Computed values

Compound & System & Theory & Remark & log10 of the rate constant of the forward reaction in s⁻¹ at 200 °C & log10 of the rate constant of the forward reaction in s⁻¹ at 300 °C & log10 of the rate constant of the forward reaction in s⁻¹ at 400 °C \\
\hline
reaction Ir(acac)3* → Ir(acac)2* + acac* on Ir(111) predosed with 3.7 CH$_3$ per nm² & 1.61 nm² cell, acac: acetylacetonate & harmonic transition-state theory on optB88-vdW//rev-vdW-DF2 & the same calculation in rev-vdW-DF2 missed its lab check on clean surfaces' barriers; DFT didn't follow the whole path; may be too fast, as any rise to the separated fragments isn't counted & -1.9 & 0.8 & 2.8 \\